DFT results

When Y$_{2}$K$_{2}$SeS$_{3}$ (Cm, #8) is calculated with vdW-DF2, the atomic volume is 28.6 Å³/atom. We ran vdW-DF3-opt1 on MgPd$_{2}$Sc$_{3}$ (P4/mmm, #123) (in the Sc$_{3}$Pd$_{2}$Zn lattice) (remark: doubtful: the average over energy may be far from the value at the Fermi level itself, and can even change the other way) and found that its DOS near E$_{F}$ (about ±0.2 eV) is 0.707 states/eV per atom.